Formula  Symmetry  System  Functional  Remark  Apparent c-axis diffusion activation energy at 300 °C, Si antisite–vacancy complex mechanism, formation plus migration [eV]  Apparent c-axis diffusion activation energy at 300 °C, W antisite–vacancy complex mechanism, formation plus migration [eV]  Effective Ea of diffusion by the divacancy mechanism at 300 °C, c direction, sum of formation and migration energies [eV]  c-axis effective activation energy for diffusion mediated by W interstitials at 300 °C, E_f + Em [eV]
WSi2  I4/mmm  W excess of 0.2 at.%  RPBE + dilute-defect thermodynamics  the same calculation in r2SCAN missed its lab check on diffusion in compounds; a lower path may exist; may not be converged with the cell's size  17.25  3.11  9.57  9.20